r²SCAN predicts that a Ga atom (bonded to 4 O; 3.72 Å from the defect) at interstitial H (charge -1; as H on metal; nearest metals In at 1.8 Å, Zn at 2.1 Å, In at 2.8 Å, Ga at 3.1 Å and Zn at 3.3 Å) in amorphous InGaZnO4 (cooled at 270 K/ps) (remark: such values missed their lab check; a learned potential made the glass; usually not the lowest form at this charge; includes a lasting rearrangement of the glass) has a nuclear quadrupole coupling constant C_Q of ⁷¹Ga of 17.4 MHz and a quadrupolar asymmetry parameter η<sub>Q</sub> of 0.56.